First-principles data

Pd₂AlSn (No. 123); r²SCAN; volume: 16 Å³ per atom
SrAu₅Zn (No. 119); r²SCAN; volume: 20 Å³ per atom
KMoO₃F (No. 11); r²SCAN; volume: 16 Å³ per atom
Ru₂CuZn (No. 99); r²SCAN; volume: 13 Å³ per atom
Rb₂CeCl₈ (No. 12); r²SCAN+rVV10; volume: 32 Å³ per atom
Cs2HgZn2H6 (P-1); r²SCAN; volume: 22 Å³ per atom
Ti₂CuSi₂ (No. 12); r²SCAN; volume: 14 Å³ per atom
HfCuZn (No. 187); r²SCAN; volume: 16 Å³ per atom